Computed values

DFT-r2SCAN gives BaCe2CoS5 [I4/mcm, #140] a maximum sphere-projected spin moment of 2.23 μB and a stabilization energy of the best altermagnetic state over the best competing magnetic state of -3.8 meV per magnetic atom.
DFT-r2SCAN predicts that Mg2Co3CrS8 [R-3m, #166] has a maximum sphere-projected spin moment of 2.69 μB.
DFT-r2SCAN gives Ti6V2Mo [P-1, #2] a maximum sphere-projected spin moment of 1.61 μB.
r²SCAN+U gives BaLaCoO4 [P212121] a maximum sphere-projected spin moment of 2.78 μB, a mean spin splitting ⟨ΔE_s⟩ of the filled bands (topmost 1 eV) of 0.016 eV, an average spin splitting in the lowest 1 eV of unoccupied states of 0.007 eV and a stabilization energy of the best altermagnetic state over the best competing magnetic state of 0.0 meV per magnetic atom.